r2SCAN predicts that the (001) surface of Ti8C2N (C2/m) (9.0 Å film) has a surface energy σ of 1.97 J/m^2. PBEsol predicts that WCo2Pt (Cmcm) has a reflectivity at 589 nm of 64.19 %, an optical constant n at 589 nm of 5.167, an absorption index k at 589 nm of 4.437, an optical constant n at 193 nm of 1.293 and an absorption index k at 193 nm of 2.353.